Simulation summary

r2SCAN meta-GGA run on KCdP (space group P4/nmm) finished: cell length a = 4.472 Å, cell parameter along the c axis = 7.745 Å, volumetric mass density = 3.913 g/cc, average nearest-neighbor distance = 2.944 Å
r2SCAN meta-GGA run on In3Ru6TaZr2 (space group Cmmm) finished: volume per atom = 16.6 Å³/atom
HSE06 hybrid DFT run on CaCo2SbSi (space group I4mm), (001)-plane biaxial strain: +2.4%, cell clamped out of plane finished: average DOS within approximately ±0.2 eV of the Fermi level = 0.232 states/eV per atom, strain-induced change in total energy = 15.56 meV atom⁻¹, mean in-plane stress σ_∥ (positive = tensile) = 5.819 GPa
r2SCAN meta-GGA run on Ag5Sn (space group P-62m), (0001) in-plane biaxial strain of -1% finished: lowest Γ-point phonon frequency excluding acoustic modes (imaginary reported as negative) = 59.13 1/cm